## Na2BiSbO6 (space group Pnn2)
DFT (r2SCAN) results
net magnetic moment μ: 0.0 μB per atom

## ilmenite-type ZnGeO3 (space group #148)
r²SCANh results
E_f: -1.8 eV atom⁻¹

## beta-Mg2SiO4
DD-r²SCANH results
computed electronic band gap: 8.8 eV
measured: Mg2SiO4 (forsterite, Pnma): band gap 8.7 eV (300 K, normal-incidence specular reflectance)

## Ba2HfZrN4(112) (space group #82)
DFT (r2SCAN) results
remark: may be polar
surface energy γ: 1.4 J/m²

## KNaLa2V2O8 (space group P4mm), interstitial He
SCAN results
remark: in a cell of 28 atoms
binding energy of an extra helium atom to the host lattice: -0.33 eV
lattice volume expansion due to a single helium interstitial: 5.8 Å^3

## K2BaO2 (space group P-3m1)
DFT (LDA) results
bulk modulus K: 47 GPa

## Ba4Nb6O11F2 (space group I4/mmm)
a learned potential, on a structure that the potential relaxed and DFT didn't results
equilibrium volume V0 from ML force field relaxation only (no DFT relaxation): 14.34 Å3/atom
MLIP formation energy (MLIP-relaxed structure, no DFT relaxation): -2.862 eV atom⁻¹
MLP-predicted formation energy with respect to competing phases for a structure relaxed by the MLP only, without DFT: 149 meV per atom

## Tl4TiS4 (space group #11)
r²SCAN+rVV10 results
volume: 28 Å3/atom